Ba2Ag2PSb [P-6m2], on the lattice of Ba2Ag2PAs; DFT-PBEsol; bulk modulus B 71 GPa
wurtzite SiGe [P63mc]; DFT (LDA); bulk modulus B 86 GPa
rock-salt GaN [Fm-3m]; WC; bulk modulus B 240 GPa [experimental value: bulk modulus = 208 GPa (rock salt, high-pressure phase, bulk sample, high-pressure X-ray diffraction)]
MgSnSe2 [P4/mmm]; MACE-MPA-0 (machine-learned potential); bulk modulus B 51 GPa
ZnAg<sub>2</sub>SiSe<sub>4</sub> [No. 82]; PET-OMat-S (machine-learned potential); bulk modulus B 51 GPa
Nb<sub>3</sub>TaC<sub>4</sub> [No. 221]; DFT-PBE; bulk modulus B 308 GPa
TiMoCo2Si2 [P21/m]; PET-OMat-S (machine-learned potential); bulk modulus B 206 GPa
Hf<sub>2</sub>PbSrO<sub>6</sub> [No. 123]; DFT-PBE; bulk modulus B 162 GPa
In<sub>3</sub>GaMg<sub>2</sub>O<sub>8</sub> [No. 166]; MACE-MPA-0 (machine-learned potential); bulk modulus B 131 GPa
Ir<sub>4</sub>GeSi<sub>3</sub> [No. 26]; SevenNet-0 (machine-learned potential); bulk modulus B 131 GPa
SnSrO<sub>3</sub> [No. 221], on the lattice of SrRuO3; DFT-PBEsol; bulk modulus B 259 GPa
Te [Pm-3m]; DFT-PBEsol; bulk modulus B 59 GPa [experimental value: Te (P3121): bulk modulus = 23 GPa (298 K)]
Ni<sub>2</sub>Pd<sub>2</sub>GeSi<sub>3</sub> [No. 6]; SevenNet-l3i5 (machine-learned potential); bulk modulus B 150 GPa
In2Ga3AlN6 [Pm]; PET-OMat-S (machine-learned potential); bulk modulus B 148 GPa
TaLi<sub>2</sub>SbO<sub>6</sub> [No. 148]; DFT-PBEsol; bulk modulus B 156 GPa
CoNiCu [I4mm]; EAM (force field); bulk modulus B 157 GPa
SnSi2 [P3m1]; DFT (LDA); bulk modulus B 73 GPa
IrPS [No. 31]; PET-MAD-S 1.6+D3(BJ) (machine-learned potential); bulk modulus B 193 GPa
chalcopyrite ZnSnAs2 [I-42d]; PET-OMat-S (machine-learned potential); bulk modulus B 51 GPa
GeSnS4 [I-4]; MACE-MPA-0 (machine-learned potential); bulk modulus B 18 GPa
B<sub>6</sub>N<sub>5</sub>P [No. 8]; SevenNet-l3i5 (machine-learned potential); bulk modulus B 308 GPa
Pt<sub>2</sub>Co<sub>2</sub>Fe [No. 139]; EAM (force field) (remark: doubtful: it relaxed to a cell whose proportions differ from the given one's by over 8%); bulk modulus B 230 GPa
purple plague (Al<sub>2</sub>Au), on the lattice of AuGa2; SevenNet-0 (machine-learned potential); bulk modulus B 69 GPa
GaBNAs [No. 187]; PET-MAD-S 1.6+D3(BJ) (machine-learned potential); bulk modulus B 74 GPa
ZnCdSiO<sub>4</sub> [No. 74]; MACE-MPA-0 (machine-learned potential); bulk modulus B 159 GPa
LiNaAsPN<sub>4</sub> [No. 82]; DFT-PBEsol; bulk modulus B 111 GPa
Pd2RuCoGe2 [P-6m2]; SevenNet-l3i5 (machine-learned potential); bulk modulus B 211 GPa
V<sub>4</sub>CN<sub>3</sub> [No. 221], on the lattice of Ti4CN3; PET-OMat-S (machine-learned potential); bulk modulus B 188 GPa
Pb<sub>3</sub>Y [No. 221]; PET-MAD-S 1.6 (machine-learned potential); bulk modulus B 52 GPa
CaCd5O6 [P-62m]; MACE-MPA-0 (machine-learned potential); bulk modulus B 97 GPa
AlB2-type YB2 [P6/mmm]; DFT-PBEsol; bulk modulus B 173 GPa
Sb<sub>2</sub>O<sub>2</sub>BrI [No. 99]; PBE+D3; bulk modulus B 40 GPa